DFT results

| formula | system | theory | remark | threshold recoil energy [eV] | ratio of the threshold recoil energy to the frozen-atom removal energy |
|---|---|---|---|---|---|
| bare Si(111), with adatoms and rest atoms (2×2) | recoil ejection of Si from the surface, θ = 0° kick along the outward normal to the uppermost atom (Si, 4 Si-Si bonds), 1.54 nm² cell, 0 K | r2SCAN molecular dynamics | this method missed its lab check on differences between elements' cohesive energies | 6.72 | 1.12 |
| Cl-modified a-HfO₂ (O → 2 Cl, 7.5 per nm²), initially bare | recoil ejection of HfCl4 from the surface, whole HfCl₄ group kicked away from the surface along its normal, ligands shared with neighbours included, 2 Hf-Cl and 1 Cl-Hf surface bonds, Hf 1.39 Å below the topmost atom, 1.19 nm² slab cell at 0 K | r2SCAN molecular dynamics | not checked against measurements; it probably comes clear as an ion, and the cost of making it neutral is counted; a learned potential made the glass; the threshold for a recoil of one of its atoms alone could be quite different | 5.61 | 1.46 |
| a-Al₂O₃ with OH (reconstructed) | recoil ejection of OH from the surface, recoil group: whole OH, direction: outward normal, surface attachment: 1 O-Al bond, depth of group's O below highest atom: 0.41 Å, cell: 1.11 nm², temperature: 0 K | r2SCAN molecular dynamics | not checked against measurements; a learned potential made the glass; the threshold for a recoil of one of its atoms alone could be quite different | 7.47 | 1.20 |